Computed values

r²SCAN gives chalcopyrite MgSiN$_2$ a hole mass in the heaviest direction of 1.92 mₑ, a holes' distance to the next band at their edge of 0.66 eV, an electrons' least distance to the next band, among the states near their edge of 0.85 eV, a holes' least distance to the next band, among the states near their edge of 0.19 eV, a distance from the electrons' edge to the other spin's of 0.00 eV and a distance from the holes' edge to the other spin's of 0.00 eV. r²SCAN predicts that BaCu2SnSe4 in Ama2 has a hole mass in the heaviest direction of 5.65 mₑ, a holes' distance to the next band at their edge of 0.30 eV, an electrons' least distance to the next band, among the states near their edge of 0.63 eV, a holes' least distance to the next band, among the states near their edge of 0.00 eV, a distance from the electrons' edge to the other spin's of 0.00 eV and a distance from the holes' edge to the other spin's of 0.00 eV.